HSE06 run on Zr2MoO6 (#2) finished: atomic volume = 11 Å³ per atom
r²SCAN+rVV10 run on Tb2TeS2 (Immm) finished: G-modulus = 25 GPa, elastic modulus = 64 GPa
r²SCAN run on Y3AsO6 (R-3) finished: atomic volume = 14 Å³ per atom
HSE06 run on MgZrN2 (#141) finished: n-type Fermi surface complexity factor Nv*K* from HSE06 = 1.5, HSE06 conduction-band effective mass in the light-mass direction = 0.20 m₀, effective mass m* of electrons along the axis of largest mass from the HSE06 hybrid functional = 1.39 m₀, min[E_CB2(k) − E_CB1(k)] for k near the CBM (HSE06) = 2.04 eV, assured electron complexity factor (HSE06) = 1.5, assured m*_DOS,e (HSE06) = 0.38 m₀
r²SCAN run on Bi6FeNb3O18 (#1) finished: compression modulus = 71 GPa
HSE06 run on CdZn4Se4S (#82) finished: computed direct gap Eg^dir = 2.38 eV, computed Eg (with SOC) = 2.26 eV
r²SCAN run on La4PdCu3 (#25) (remark: the magnetic order is undecided) finished: maximum local moment m_max = 0.06 Bohr magnetons, saturation magnetization = 0.02 T, abs(P(EF)) = 1 %
r²SCAN run on Ag2P3 (C2/m) finished: crystal density = 5.24 g/cm3, energy relative to competing phases = 14 meV per atom, E_coh per atom = 3.21 eV/atom [observed: Ag2P3 (phase not stated): density 4.63 g/cm³ (293 K)]